Computed values

[DFT (r2SCAN)] Ca4AlP (P2/c): mean Bader basin volume (Ca) = 18.7 Å³, mean Bader basin volume (Al) = 74.5 Å³, mean Bader basin volume (P) = 51.7 Å³
[r2SCAN+U] Rh2Mn2O7 (Fd-3m): field gradient Vzz (Mn) = -1.43 ×10²¹ V/m², field gradient's asymmetry (Mn) = 0.00, quadrupole coupling size (Mn) = 11.4 MHz, highest NQR line (Mn) = 3.42 MHz, field gradient Vzz (Rh) = -3.69 ×10²¹ V/m², field gradient's asymmetry (Rh) = 0.00
[r2SCAN shifted to the HSE06 gap] LuTa3O9 (Pnma): refractive index at long wavelengths = 2.18, electronic permittivity = 4.77, refractive index at 589 nm = 2.24, birefringence at long wavelengths = 0.070, birefringence at 589 nm = 0.081, Abbe number = 32
[DFT (r2SCAN)] Au5Cu6Si (Immm): absorption of a small sphere in water (400 to 700 nm) = 25 μm²/μm³, absorption of a small sphere in water (700 to 1350 nm) = 2.4 μm²/μm³
[DFT (r2SCAN)] BiY3S6 (P21/m): electron density of states mass = 2.3 m_e, effective density of conduction states at 300 K = 8.7e+19 per cm³, distance to the next conduction band = 0.13 eV, hole mass = 1.7 m_e, hole density of states mass = 2.1 m_e, effective density of valence states at 300 K = 7.5e+19 per cm³
[DFT (r2SCAN)] ZrCu2Zn9 (I41/amd): field gradient Vzz (Zr) = -1.19 ×10²¹ V/m², field gradient's asymmetry (Zr) = 0.00, quadrupole coupling size (Zr) = 5.06 MHz, highest NQR line (Zr) = 1.52 MHz, field gradient Vzz (Cu) = 1.38 ×10²¹ V/m², field gradient's asymmetry (Cu) = 0.45
[r2SCAN+rVV10] Lu2Te5O13 (P-1): gap slope with pressure = -38.4 meV/GPa, calculated gap slope with log volume = 1.90 eV, calculated least direct gap slope with log volume = 0.90 eV, hydrostatic bulk modulus = 49.6 GPa
[DFT (r2SCAN)] SrPd4As2 (Cmmm): elastic constant (C11) = 158 GPa, elastic constant (C12) = 68.8 GPa, elastic constant (C13) = 21.5 GPa, elastic constant (C22) = 113 GPa, elastic constant (C23) = 73.0 GPa, elastic constant (C33) = 148 GPa
[DFT (r2SCAN)] Ir2Rh (P-3m1): interband ε2 (0.5 eV) = 119, interband ε2 (0.75 eV) = 76, interband ε2 (1 eV) = 51, interband ε2 (1.25 eV) = 42, interband ε2 (1.5 eV) = 40, interband ε2 (2 eV) = 36
[r2SCAN shifted to the HSE06 gap] ZnMgAgF6 (C2/c): onset of direct absorption at 1 per μm = 2.79 eV, calculated onset above band gap = 0.05 eV, onset of direct absorption at 10 per μm = 2.87 eV, direct absorption at 589 nm = 0.00 per μm, efficiency of an ideal solar cell 0.5 μm thick by direct absorption = 7.1 %
[DFT (r2SCAN)] AuCoSr2N (P4/mmm): elastic constant (C11) = 122 GPa, elastic constant (C12) = 30.0 GPa, elastic constant (C13) = 28.0 GPa, elastic constant (C33) = 234 GPa, elastic constant (C44) = 27.2 GPa, elastic constant (C66) = 23.0 GPa
[hybrid DFT (HSE06)] U3TlO9 (Cmmm): sizes of the largest moments within atomic spheres (U) = 0.88 μB